Computed values

r2SCAN run on germanium-doped wurtzite AlN (12.5% of the cation sites) with 4.17% compensating cation vacancies, fully relaxed, single Al40Ge6N48 SQS finished: longitudinal sound speed along c at open circuit = 10.24 km/s